crystal & space group & system & theory & remark & result \\
\hline
CuAu-I ordered In0.5Ga0.5As & - & diffusion of interstitial boron, an ordered alloy, path: the lowest for long-range travel within one plane, charge +1 & HSE & not checked against measurements & migration barrier 1.12 eV; migration volume (positive if pressure raises the barrier) 0.8 Å³; slope of the migration barrier with tensile biaxial strain in the (001) plane 128 meV/%; slope of the migration barrier with tensile strain under uniaxial stress along [100] of the tetragonal cell (minimum over orientations) 39 meV/%; slope of the migration barrier with tensile strain under uniaxial stress along [100] of the tetragonal cell (maximum over orientations) 86 meV/% \\
PtAl & P213 & platinum–aluminum divacancy & RPBE & the same calculation in r2SCAN missed its lab check on diffusion in compounds; a lower path may exist & migration barrier 1.06 eV; activation energy of diffusion, formation plus migration (stoichiometric crystal at 300 °C) 3.65 eV \\
TiSi2 & Fddd & platinum diffusing by the vacancy mechanism, on Si's site, paired with a vacancy of Si, axes a < b < c & PBEsol on r2SCAN geometries & not checked against measurements; an upper bound; activation energies built on it missed their lab check & migration barrier (along [1-10]) 1.22 eV; upper bound on the migration barrier (in all three dimensions) 1.30 eV; top of the highest hop in which the guest moves (above the lowest guest-vacancy pair) 0.84 eV \\
Al vacancy on Al/Cu-terminated D513 Cu2Al3(10-10) & - & ideal cut, lowest-energy termination & RPBE & the same calculation in r2SCAN missed its lab check on pure metals' adatoms; its lowest form is Cu vacancy plus Cu on Al's site; a lower form of the defect may exist; this ideal face wouldn't be stable in equilibrium & migration barrier (along [010]) 1.03 eV; activation energy of diffusion, formation plus migration (along [010], stoichiometric crystal at 300 °C) 1.35 eV; migration barrier counted from the lowest metastable state on its path (along [010]) 0.56 eV; migration barrier (across [010]) 1.72 eV; activation energy of diffusion, formation plus migration (across [010], stoichiometric crystal at 300 °C) 2.03 eV; migration barrier counted from the lowest metastable state on its path (across [010]) 1.24 eV \\
LaSi2 & I41/amd & La_i defect & RPBE & the same calculation in r2SCAN missed its lab check on diffusion in compounds; its lowest form is La on Si's site plus Si interstitial; a lower path may exist & migration barrier (in the basal plane) 0.97 eV; activation energy of diffusion, formation plus migration (in the basal plane, stoichiometric crystal at 300 °C) 7.57 eV; migration barrier counted from the lowest metastable state on its path (in the basal plane) 0.20 eV; migration barrier (along c) 1.25 eV; activation energy of diffusion, formation plus migration (along c, stoichiometric crystal at 300 °C) 7.86 eV; migration barrier counted from the lowest metastable state on its path (along c) 1.12 eV \\
TiAlN2 & I41/amd & diffusion of interstitial zinc, an ordered alloy & optB86b-vdW on r2SCAN geometries & not checked against measurements & migration barrier (in all three dimensions) 0.65 eV; solution energy at the highest saddle (against bulk Zn) 9.98 eV \\
TiN & Fm-3m & titanium vacancy hopping, self-diffusion & optB86b-vdW on r2SCAN geometries & not checked against measurements; activation energies built on it missed their lab check & migration barrier (in all three dimensions) 3.87 eV \\
surface vacancy V_Ni on L1_2-structured Ni3Si(110) with a mixed Ni–Si top layer & - & ideal cut, lowest-energy termination & GGA-PBEsol & the same calculation in r2SCAN missed its lab check on pure metals' adatoms & migration barrier (along [001]) 1.04 eV; activation energy of diffusion, formation plus migration (along [001], stoichiometric crystal at 300 °C) 1.54 eV \\
Si2N2O & Cmc21 & diffusion of interstitial titanium, path: the lowest for long-range travel along one line, charge +2 & GGA-PBEsol & not checked against measurements & migration barrier 0.92 eV \\
V_Al on the Al-terminated (100) surface of CsCl-type RhAl & - & ideal cut, lowest-energy termination & RPBE & the same calculation in r2SCAN missed its lab check on pure metals' adatoms; uses lower magnetic states in which it wasn't relaxed; this ideal face wouldn't be stable in equilibrium & migration barrier 0.60 eV \\
bixbyite In2O3 & - & diffusion of interstitial helium, path: the lowest for long-range travel, charge 0 & GGA-PBEsol & not checked against measurements & migration barrier 0.90 eV; migration volume (positive if pressure raises the barrier) 2.5 Å³; slope of the migration barrier with tensile biaxial strain in the (001) plane (minimum over orientations) -37 meV/%; slope of the migration barrier with tensile biaxial strain in the (001) plane (maximum over orientations) -14 meV/%; slope of the migration barrier with tensile strain under uniaxial stress along [110] (minimum over orientations) -34 meV/%; slope of the migration barrier with tensile strain under uniaxial stress along [110] (maximum over orientations) 14 meV/% \\
HfN & Fm-3m & lithium diffusing by the vacancy mechanism, on Hf's site, paired with a vacancy of Hf & r²SCAN & not checked against measurements; activation energies built on it missed their lab check & migration barrier (in all three dimensions) 3.66 eV; top of the highest hop in which the guest moves (above the lowest guest-vacancy pair) 1.44 eV \\